crystal; space group; theory; result
La3CoZn; C2/m; r2SCAN; ρλ along the worst axis 39.6 ×10⁻¹⁶ Ω m²
monoclinic Cr₅C₂; No. 15; r2SCAN; "ρλ along the worst axis 19.8 ×10⁻¹⁶ Ω m²; current spin polarization 16 %"